Calculated properties

Crystal  Space group  System  experiment  Theory  Result
σ-Ta₂Al  P4₂/mnm  +0.5% uniaxial strain parallel to [100]  unstrained Ta2Al (P42/mnm): band gap = 0 eV (metallic, no gap)  optPBE-vdW  calculated E_gap 0.00 eV
In₅GaSb₃As₃  Cm  -  -  r2SCAN  cell volume per atom 30.7 Å³/atom
NbMoCr₃C₂  Cm  under uniaxial strain of +2% in the [001] direction, other dimensions fixed  -  HSE06  calculated E_gap 0.00 eV
B₂S₂O₉  C2  at 3 GPa  -  rev-vdW-DF2  hole conductivity effective mass (directional harmonic mean) 2.429 m_e